compound & case & functional & remark & result \\
\hline
amorphous Si3N4 with 4.3 NH2 and 4.3 NH per nm² & band of the Si-N stretch of NH bonded to two Si (mixed with the Si-N stretch of NH2 bonded to Si; one mode per cell) at the reacting site after the step N-H* + Hf(NMe2)4 → N-Hf(NMe2)3* + HNMe2, 1.2 nm² cell & DFT-PBEsol & such values missed their lab check in r2SCAN+rVV10; one small patch, and a learned potential made the glass; the product may have lower forms & harmonic normal-mode frequency 857 cm⁻¹ \\
a-In–Ga–Zn–O with cation ratio In:Ga:Zn = 1:3:6 & O atom (bonded to 4 Zn; 3.37 Å from the defect) at interstitial H (charge +1; as a hydroxyl; nearest metals Ga at 2.4 Å, Zn at 2.6 Å, Zn at 2.6 Å, Ga at 2.8 Å and Zn at 3.1 Å) & DFT-r2SCAN & not checked against measurements; a learned potential made the glass; without the cell's charged background, about 0.2 eV higher per unit of positive charge; with the core hole its sign may differ & initial-state O 1s core-level binding energy shift relative to the O average in the defect-free film -0.34 eV; O 1s binding energy shift without final-state effects, relative to the same atom in the absence of the defect 0.11 eV \\
GaAs(110) fully covered with Ga–OH and As–H groups (one adsorbate per top-layer Ga or As) & band of the O-H stretch of hydrogen-bonded OH bonded to Ga (one mode per cell) at the reacting site after the step O-H* + MoO2Cl2 → O-MoO2Cl* + HCl, cell covering 1.4 square nanometres & DFT-PBEsol & not checked against measurements; the product may have lower forms & I$_{IR}$ per cell (E ⊥ surface) 74 km/mol \\
indium gallium oxide (amorphous, 1 In per 2 Ga) & O atom (neighbours Ga at 1.83 Å (which has 4 O), In at 2.08 Å (5 O), In at 2.20 Å (6 O)), pristine, quenched model 3, 1 eV broadening, energies calibrated against the measured ZnO peak & r²SCAN with a full core hole & such values missed their lab check; a learned potential made the glass & O K-edge onset energy (σ = 0.25 Mb) 531.89 eV; E$_{centroid}$ (O K-edge XAS, 528–548 eV) 538.29 eV; oxygen K-edge absorption peak energy (1st of 2 peaks) 533.6 eV; energy of the 2nd of 2 maxima in the oxygen K-edge X-ray absorption spectrum 537.3 eV \\